Simulation summary

According to PET-OMat-S (machine-learned potential), sodium aluminum iodide (NaAlI4) [I-4, tetragonal] has a shear modulus (VRH average) of 1.72 GPa, a Young's modulus (Voigt–Reuss–Hill average) of 4.35 GPa, a second-order elastic constant C11 of 5.42 GPa, a second-order elastic constant C12 of 0.55 GPa, a second-order elastic constant C13 of 2.87 GPa and a second-order elastic constant C33 of 4.47 GPa.
At the Stillinger-Weber (force field) level, ordered Zn0.6Cd0.4S0.4Te0.6 [Cm, monoclinic] shows a shear modulus (VRH average) of 28.29 GPa, a Young's modulus (Voigt–Reuss–Hill average) of 73.99 GPa, a maximum zone-centre phonon frequency ω_max of the modelled cell of 414.6 cm⁻¹, an E_mix (ref. Cd5S2Te3 and Zn5S2Te3, both Imm2) of 4.721 meV atom⁻¹, a VRH Poisson's ratio of 0.308 and a speed of sound (longitudinal, polycrystalline) of 4.349 km/s.
According to PET-OMAD-S (machine-learned potential), CdHgZn2S4 [P-42m] has a shear modulus (VRH average) of 24.04 GPa, a Young's modulus (Voigt–Reuss–Hill average) of 64.45 GPa, a second-order elastic constant C11 of 84.88 GPa, a second-order elastic constant C12 of 56.64 GPa, a second-order elastic constant C13 of 58.57 GPa and a second-order elastic constant C33 of 89.28 GPa.
At the PET-OMAD-S (machine-learned potential) level, Ag2TeS [Cmc21] shows a shear modulus (VRH average) of 13.47 GPa, a Young's modulus (Voigt–Reuss–Hill average) of 37.46 GPa, a VRH Poisson's ratio of 0.390, a speed of sound (longitudinal, polycrystalline) of 3.368 km/s, a transverse elastic wave velocity in the polycrystal of 1.429 km/s and a Debye temperature ΘD from the average sound velocity of 167.6 K.